Compound	Symmetry	Case	Functional	Result
Li5Ni3Mn2O10	P-1	-	r²SCAN+U	average electron effective mass 7.30 mₑ
perovskite ErCrO3	-	-	r²SCAN+U	C44 92.3 GPa; C55 126 GPa; C66 127 GPa
YAg7F12	P-1	-	HSE	calculated E_gap 1.78 eV
RhCuZn4	Cmcm	-	r²SCAN	C_abs/V of a small sphere in water (400–700 nm) 19 μm²/μm³; C_abs/V of a small sphere in water (700–1350 nm) 4.3 μm²/μm³
K3Nb3O6(BO3)2	P31m	-	r²SCAN	bulk modulus 125 GPa
CsK3Cu2P2	Pm	-	r²SCAN+rVV10	closest Cu–P contact distance 2.22 angstrom; closest K–P contact distance 3.32 angstrom; closest K–Cu contact distance 3.39 angstrom; closest Cs–K contact distance 3.43 angstrom
La2In3Sn3	Pmmm	-	r²SCAN	DOS at EF 0.47 per eV per atom
Co4Ga3Ge	R3	-	r²SCAN	crystal density 8.82 g/cm^3
La4PtAg	F-43m	-	r²SCAN	bulk modulus 47 GPa
YRhGa3	Pm-3m	-	r²SCAN	interband imaginary permittivity ε″ at 3 eV 17; interband imaginary permittivity ε″ at 5 eV 11
LiSr2OsN4	P21/m	189Os Mössbauer spectroscopy	r²SCAN	Os IS (vs. 189Ir source) -2.73 mm/s
MoRh6Ga	P4/mmm	-	r²SCAN	C_abs/V of a small sphere in water (400–700 nm) 6.5 μm²/μm³; C_abs/V of a small sphere in water (700–1350 nm) 2.3 μm²/μm³